DFT results

[r²SCAN] sillenite bismuth silicon oxide: low-frequency dielectric constant = 51 [measured: static permittivity = 56]
[r2SCAN and r2SCAN+rVV10] La4N2S3 [C2/m, monoclinic]: low-frequency dielectric constant = 18
[r²SCAN] K4UO2(PO4)2 [P42/nmc]: low-frequency dielectric constant = 8
[r²SCAN] AgCoS2 [R-3m, rhombohedral]: low-frequency dielectric constant = 13
[r2SCAN and r2SCAN+rVV10] As2TeSe2 [C2/m]: low-frequency dielectric constant = 74
[r²SCAN] wurtz-stannite Li2CdGeO4: low-frequency dielectric constant = 7
[r²SCAN] Al2SiSe [I-42d]: low-frequency dielectric constant = 12
[r²SCAN] Cu2ZnSiTeS3 [Cm, monoclinic]: low-frequency dielectric constant = 10
[r²SCAN] RhGeS [P21, monoclinic]: low-frequency dielectric constant = 28
[r2SCAN+U and HSE06] La4V5Si4O22 [P-1, triclinic]: low-frequency dielectric constant = 21
[r2SCAN and r2SCAN+rVV10] C5H9DyN2O8 [C2221, orthorhombic]: low-frequency dielectric constant = 6
[r²SCAN] MgPdO3 [R3c, rhombohedral]: low-frequency dielectric constant = 14